r²SCAN + spin-orbit coupling gives valence-band holes in CuAlTeS in Cc, No. 9 a largest ratio of power factor to scattering time at 300 K with a thermopower of at least 100 μV/K in magnitude of 4.3 ×10¹⁰ W/(m K² s).

r²SCAN+U and HSE06 gives Ba2CrNbO6 in P6_3/mmc, No. 194 a frequency of the strongest IR mode of 223 cm-1, an integrated molar absorption coefficient of the strongest IR band of 3250 km/mol, a summed IR intensity ΣI_IR of 13226 km/mol and an ω_LO,max of 804 cm-1.

r²SCAN predicts that SrZnSnF6 in P312, No. 149 (remark: has imaginary modes; without LO-TO splitting) has a top zone-centre optical mode of 412 cm-1.

r²SCAN+rVV10 gives hexagonal LaCl3 an ω_max of 258 cm-1, a first moment of the normalized phonon density of states of 159 cm-1, a first-moment Debye temperature of 306 K, a max. phononic bandgap width of 8 cm-1, a ZPVE of 29.6 meV atom⁻¹ and a specific heat c_v at 298 K of 0.385 kJ/(kg K). In the lab, LaCl3 (P63/m) shows a Debye temperature of 145 K (calorimetric).